1. bare (110)-oriented molybdenum surface, surface Mo atom (bonded to 10 Mo, and to 2 C of the adsorbate; 0.1 Å above the adsorbate-free surface's top heavy atom) beside reacted PhSH (split into C6H5S (on Mo) and H (on Mo)), coverage 0.89 per nm²: RPBE ΔSCF on r²SCAN+rVV10 geometries (remark: its lab check passed, but had no case like this; other products may be lower) Fermi-referenced Mo 3d5/2 XPS binding energy calibrated to a single measured peak 227.80 eV, Mo 3d5/2 CLS relative to the substrate component -0.10 eV